Computed values

HSE06 run on TiCrC in R3m, neutral C vacancy, 36-atom cell finished: density of states within about 0.4 eV of the Fermi level = 0.500 states/eV per atom
GFN1-xTB (tight binding) run on SnGe13 in P1, As substituting for Ge (site 12 of 13), 1 in 26 finished: density of states within about 0.4 eV of the Fermi level = 0.192 states/eV per atom
LDA run on TiPt8 in I4/mmm finished: density of states within about 0.4 eV of the Fermi level = 0.841 states/eV per atom
PBEsol run on Fe2ZnGa in P4/mmm finished: density of states within about 0.4 eV of the Fermi level = 0.778 states/eV per atom, spin polarisation near the Fermi level = -59.86 %, largest spin moment on one atom = 2.136 μB
r2SCAN+D3(BJ) run on orthorhombic ordered In0.625Ga0.375 in No. 69 finished: density of states within about 0.4 eV of the Fermi level = 0.406 states/eV per atom
HSE06 run on monoclinic Ta2NbWSi8 in No. 10, neutral niobium on the tantalum site (NbTa) (site 2 of 2), simulation box of 24 atoms finished: density of states within about 0.4 eV of the Fermi level = 0.215 states/eV per atom
PBEsol run on CoAlSi in P21/m, neutral Si vacancy, 36-atom cell (remark: doubtful: the average over energy may be far from the value at the Fermi level itself, and can even change the other way) finished: density of states within about 0.4 eV of the Fermi level = 0.446 states/eV per atom
MS1 run on AlB2-type YB2 in P6/mmm, Sb substituting for Y, 1 in 18 finished: density of states within about 0.4 eV of the Fermi level = 0.271 states/eV per atom
r2SCAN+rVV10 run on tetragonal Ta4CoP in No. 124, arsenic at the phosphorus position (AsP), substituted fraction x = 1/4 finished: density of states within about 0.4 eV of the Fermi level = 0.621 states/eV per atom
LDA run on orthorhombic SrIrIn4 in No. 51 finished: density of states within about 0.4 eV of the Fermi level = 0.284 states/eV per atom
HSE12s run on PtCu3 in Pm-3m, Co substituting for Pt, 1 in 8 finished: density of states within about 0.4 eV of the Fermi level = 0.210 states/eV per atom, spin polarisation near the Fermi level = -2.04 %, largest spin moment on one atom = 2.028 μB
r2SCAN+rVV10+SOC run on tetragonal TaNbRu5Co in No. 123, neutral niobium on the tantalum site (NbTa), simulation box of 32 atoms finished: density of states within about 0.4 eV of the Fermi level = 1.050 states/eV per atom
r2SCAN+rVV10 run on tetragonal YNi2GeP in No. 107, arsenic at the germanium position (AsGe), substituted fraction x = 1/5 finished: density of states within about 0.4 eV of the Fermi level = 0.450 states/eV per atom
PBEsol run on tetragonal VMoO5 in No. 85, hafnium at the molybdenum position (Hf_Mo), substituted fraction x = 1/4 finished: density of states within about 0.4 eV of the Fermi level = 0.217 states/eV per atom, net spin moment of the cell = 0.000 μB, largest spin moment on one atom = 0.000 μB
r2SCAN run on hexagonal ZrTa4C3 in No. 194 finished: density of states within about 0.4 eV of the Fermi level = 0.458 states/eV per atom
HSE06 run on Ti2AlC MAX phase in No. 194, chlorine at the carbon position (ClC), substituted fraction x = 1/8 finished: density of states within about 0.4 eV of the Fermi level = 0.338 states/eV per atom
mBEEF run on orthorhombic Sr3Rh8B6 in No. 69 finished: density of states within about 0.4 eV of the Fermi level = 0.258 states/eV per atom
vdW-DF-cx run on γ-TiAl, tantalum at the titanium position (TaTi), substituted fraction x = 1/16 finished: density of states within about 0.4 eV of the Fermi level = 0.871 states/eV per atom
r2SCAN run on PtPdAgGa in P4mm, neutral Ag-on-Pt antisite, 32-atom cell finished: density of states within about 0.4 eV of the Fermi level = 0.261 states/eV per atom
TM run on inverse Heusler Mn2CoGe in F-43m, Zn substituting for Co, 12.5% Zn (remark: doubtful) finished: density of states within about 0.4 eV of the Fermi level = 0.633 states/eV per atom, spin polarisation near the Fermi level = 71.93 %, net spin moment of the cell = 23 μB, largest spin moment on one atom = 2.800 μB
HISS run on TaIrCoAl in P4mm, neutral Co-on-Ta antisite, 32-atom cell finished: density of states within about 0.4 eV of the Fermi level = 0.285 states/eV per atom
OFR2 run on rhombohedral HfTi2Cr2N5 in No. 160 finished: density of states within about 0.4 eV of the Fermi level = 0.311 states/eV per atom, spin polarisation near the Fermi level = -5.95 %, largest spin moment on one atom = 2.527 μB
r2SCAN+rVV10 run on LaThPt4Si4 in C2/m, neutral O interstitial, 30-atom cell finished: density of states within about 0.4 eV of the Fermi level = 0.426 states/eV per atom
HSE06 run on delta-Pd2Al3 in P-3m1, Mg substituting for Al (6-fold site), 1 in 27 finished: density of states within about 0.4 eV of the Fermi level = 0.204 states/eV per atom